DFT results

Formula, System, Method, Remark, ¹⁷⁷Hf Fermi contact hyperfine interaction [MHz], Axial hyperfine constant b of hafnium-177 with A∥ = a + 2b [MHz]
monoclinic HfO2, "La_Hf-H_i complex, charge -1, spin 1/2, about C1 symmetry, nucleus: Hf with 7 O at 2.07 to 2.27 Å, 3.15 Å from the atom with the most spin", DD-PBE0 on HSE06 geometries, "hardly checked against measurements for such a metal; this charge is never the stable one; the orbital term is left out, and may be large; the isotropic part lacks core polarization", -18.7, 6.72